Computed values

Calculations on Ca2 Cl5 Na1 in Cmcm, no. 63 (ion: Na, by: vacancy, directions: 1) with a learned potential (on structures that it relaxed and DFT didn't) yield a Na vacancy migration barrier along the lowest-energy path (machine-learning potential) of 0.33 eV.